Calculated properties

| Crystal | Method | lg(k_rev/s⁻¹) at 300 °C, site-normalised, unit coverages | log₁₀ of the surface reaction probability per collision from the gas phase at 300 °C |
|---|---|---|---|
| cyclo[CH2CH2CH2CH2CH2]* → cyclo[CH2CH2CH2CH2CH]* + H* on the Mo/Si-terminated tetragonal MoSi2(110) surface | harmonic transition-state theory on RPBE//rev-vdW-DF2 | 7.5 | -16.0 |